DFT results

formula, symmetry, system, method, density of states within about 0.2 eV of the Fermi level [states/eV per atom]
osmium diantimonide, -, "(100) surface slab, approximately 9 Å thick, with As on the outermost Sb sites", r²SCAN, 0.480
anti-CdI2-type dititanium oxide (11-20) surface, P-3m1, film thickness 6.0 Å, GGA-PBE, 1.029